Crystal & Symmetry & Method & Result & experiment \\
\hline
MnZr15O32 & P1 & DFT (r2SCAN) & ρ_calc 5.99 g cm⁻³; ΔE vs. competing phases 44 meV/atom; cohesive energy (E_coh) 7.33 eV atom⁻¹ & - \\
FeNi₅ & No. 12 & DFT (r2SCAN) & ρ_calc 9.01 g cm⁻³; ΔE vs. competing phases 41 meV/atom; cohesive energy (E_coh) 4.70 eV atom⁻¹; density of states at the Fermi level 0.87 per eV per atom & - \\
Ni2SiO4 & Pnma & r²SCAN+U & ρ_calc 4.89 g cm⁻³; ΔE vs. competing phases -8 meV/atom & density = 4.917 g/cm³ (olivine, 298 K, X-ray diffraction) \\
BaBe₂N₂ & No. 140 & DFT (r2SCAN) & ρ_calc 4.53 g cm⁻³; ΔE vs. competing phases -109 meV/atom; cohesive energy (E_coh) 4.99 eV atom⁻¹ & - \\